Fe2P-type palladium silicide (r2SCAN-relaxed structure) was studied in r2SCAN + spin-orbit coupling, where its (ρ₀λ)_a, constant mean free path equals 22.2 ×10⁻¹⁶ Ω m², its ρ₀λ product along c (constant mean free path approximation) equals 14.4 ×10⁻¹⁶ Ω m² and its resistivity-mean free path product ρλ in the constant-λ approximation (from the orientationally averaged conductivity) equals 18.8 ×10⁻¹⁶ Ω m².
The N–vacancy complex in cubic aluminum (space group Fm-3m) (vacancies in thermal equilibrium, NH3 and H2 partial pressures of 1 bar each, neglecting compound formation) was studied in r2SCAN (remark: not checked against measurements; a site further from the vacancy may bind it more), where its log10 of the equilibrium concentration of dissolved N in atoms per host atom at 100 °C equals -6.0 and its log10 of the equilibrium concentration of dissolved N in atoms per host atom at 400 °C equals -2.2.
The etch step (*O)2SiF2 + H2O(g) + H2O(g) → (*O)SiF2(OH) + *OH + H2O(g) (H2O breaking the Si-O back bond, with a second H2O as the proton's relay; once the site has reacted with 1 HF) on a-SiO2 surface with OH coverage of 4.1 nm⁻² (Si site with initial bond lengths Si-F 1.57, 1.58 Å and Si-O 1.60, 1.61 Å, breaking the 1.61 Å bond, 1.45 nm² cell) was studied in RPBE//r2SCAN+rVV10 (remark: not checked against measurements; one patch of a glass that a learned potential made; one site of one small amorphous model; the surface is metastable, as it has a lower form), where its coadsorption energy E_coads of both reactant molecules (negative = bound) equals -0.72 eV and its ΔE (separated reactants → separated products) equals -0.32 eV.
a t-ZrO2 (112) slab in vacuum (P42/nmc, 8 cation layers) (3.6 × 3.6 × 5.2 Å cell setting, surface peroxide formed by adding 3 O per face per 37 Å² cell) was studied in r2SCAN+rVV10 (remark: not checked against measurements), where its mean cation Bader charge Q_B in cation layer 1 from the surface, averaged over the upper and lower faces equals 2.64 e, its mean cation Bader charge Q_B in cation layer 2 from the surface, averaged over the upper and lower faces equals 2.65 e, its mean cation Bader charge Q_B in cation layer 3 from the surface, averaged over the upper and lower faces equals 2.70 e and its mean cation Bader charge Q_B in cation layer 4 from the surface, averaged over the upper and lower faces equals 2.68 e.
A calcium-on-aluminum substitution in wurtzite aluminum nitride (space group P63mc) was studied in DD-RSH-CAM (remark: a lower state may be missing; this method missed its lab check), where its (2+/+) CTL above the VBM equals 0.48 eV, its (2+/+) CTL below the CBM equals 5.91 eV, its (+/0) CTL above the VBM equals 1.15 eV, its (+/0) CTL below the CBM equals 5.25 eV, its (0/−) CTL above the VBM equals 1.69 eV and its (0/−) CTL below the CBM equals 4.70 eV.
MoO2Cl2/r-TiO2(110) (clean) (coverage 0.87 per nm², reacted: split into MoO2Cl (on O and Ti) and Cl (on Ti), 1 Mo-Cl bond opened) was studied in RPBE-D3//r2SCAN+rVV10 (remark: not checked against measurements; depends on the slab's thickness; other products may be lower), where its E_ads for reactive adsorption from the gas phase (negative if exothermic) equals -1.86 eV.
the gas-phase reaction HfCpCl3 + HOSiH2OSiH2OH → Hf(OSiH2OSiH2OH)Cl3 + CpH (path: direct proton transfer from the second OH; second reactant: a molecular model of a pair of neighbouring silanols; surface modeled: silica) was studied in transition-state theory with Eckart tunneling on PW6B95-D3(BJ)//ωB97X-D3(BJ) (remark: not checked against measurements), where its log10(k_∞/cm³ molecule⁻¹ s⁻¹) at 100 °C equals -21.4, its log10(k_∞/cm³ molecule⁻¹ s⁻¹) at 200 °C equals -20.7, its log10(k_∞/cm³ molecule⁻¹ s⁻¹) at 300 °C equals -20.2 and its log10(k_∞/cm³ molecule⁻¹ s⁻¹) at 400 °C equals -19.8.
The etch step (*Si)2(*SiH)SiH + HBr(g) → (*Si)2SiHBr + *SiH2 (HBr breaking the Si-Si dimer bond) on Si(100)-(2×1):H with one H on each dimer atom (1.18 nm^2 surface supercell) was studied in rev-vdW-DF2//r2SCAN+rVV10 (remark: not checked against measurements), where its adsorption energy of the reactant in the initial state, negative when bound equals -0.13 eV and its reaction energy relative to the separated reactants equals -0.92 eV.
Within RPBE//rev-vdW-DF2, a layer of Ta adatoms on the N-terminated ε-TaN(10-11) surface (cell cross-section 1.12 nm^2) (remark: not checked against measurements; lies above a mixture of thinner and denser layers in rev-vdW-DF2) is found to have a ΔE_f per adsorbate at 3.6 nm^-2 vs. Ta(s), mean of 0.99 eV, a ΔE_f per adsorbate at 5.4 nm^-2 vs. Ta(s), mean of 0.90 eV, a ΔE_f per adsorbate at 7.1 nm^-2 vs. Ta(s), mean of 0.83 eV, a ΔE_f per adsorbate at 8.9 nm^-2 vs. Ta(s), mean of 0.74 eV, a ΔE_f per adsorbate at 10.7 nm^-2 vs. Ta(s), mean of 0.64 eV and a ΔE_f per adsorbate at 12.5 nm^-2 vs. Ta(s), mean of 0.59 eV.
Within HSE06-D3(BJ)//r2SCAN+rVV10, the reaction Mo(CO)6 → Mo(CO)5* + CO at a full inhibitor layer of (dimethylamino)dimethyl(octyl)silane (bound by SiMe2(nOct)(NMe2) + H* → SiC10H23* + C2H7N; 2.7 per nm²) on a-Al2O3 with a surface OH coverage of 7.2 per nm² (simulation cell cross-section 1.11 nm²) (remark: not checked against measurements; from a constrained structure, not a true saddle; one patch of a glass that a learned potential made; the slab has a lower form) is found to have an energy of the transition state with respect to the separated reactants of 5.96 eV and an energy barrier with respect to the adsorbed state of 6.79 eV.
the reaction Co(cyclo[CCHCHCHCH])* → Co* + cyclo[CCHCHCHCH]* on Co/Si-terminated CoSi(100) was studied in harmonic transition-state theory on rev-vdW-DF2 (remark: this method missed its lab check on barriers; no saddle was found on the path), where its log10 k_fwd (s⁻¹) at 200 °C equals -6.6, its log10 k_fwd (s⁻¹) at 300 °C equals -2.8, its log10 k_fwd (s⁻¹) at 400 °C equals -0.1 and its log10 of the backward rate constant in site⁻¹ s⁻¹ at 300 °C and unit coverages equals 8.8.
*CH3O → *CH3 + *O on the Al/Co-terminated CoAl(110) facet was studied in rev-vdW-DF2 (remark: not checked against measurements), where its reaction energy at infinite separation of the adsorbed species equals -0.64 eV.
the self-trapped-hole peroxide state (q = +2) in amorphous InGaZnO4 (in the few-Å vicinity of a VBM O atom, initially threefold coordinated (Zn 1.91 Å, In 2.04 Å, In 2.10 Å)) was studied in r2SCAN (remark: a learned potential made the glass; not checked against measurements, and a related check on crystals missed; a single hole may be bound too weakly; one site in one model), where its effective electron correlation energy (U) equals -0.01 eV.
the reaction Al(C2H5)2Br* → Al(C2H5)Br* + C2H5* on Al-terminated Al3Ti(110) was studied in RPBE//rev-vdW-DF2 (remark: no saddle, as the path falls straight to the products; a reactant or product has no intact minimum), where its apparent activation energy along the proposed path, relative to the reactant in the gas phase equals -0.29 eV.
A silicon-on-oxygen substitution in cubic dysprosia (space group Ia-3) was studied in HSE06, where its luminescence band width at 300 K for capture of a hole by the defect with charge +3 equals 0.58 eV.
Within LAK on r2SCAN geometries, an O atom (bonded to 3 Ga; 2.45 Å from the defect) at an O vacancy holding two H (charge 0; as two H on metals; the missing O was bonded to 2 Ga and 2 Zn; nearest metals Zn at 1.8 Å, Ga at 2.0 Å, Ga at 2.1 Å, Zn at 2.3 Å and Ga at 3.3 Å) in gallium zinc oxide (amorphous, 5 Ga per 1 Zn) (remark: such values missed their lab check; a learned potential made the glass; the sign means little, as η is near 1) is found to have a nuclear quadrupole coupling constant C_Q of ¹⁷O of 5.95 MHz.